SiH2I/CoSi(100) (Co/Si termination, acac precoverage 2.6 × 10¹⁴ cm⁻²), 1.56 nm² cell, acac: acetylacetonate / rev-vdW-DF2 / Si–I bond length in the adsorbate: 2.82 Å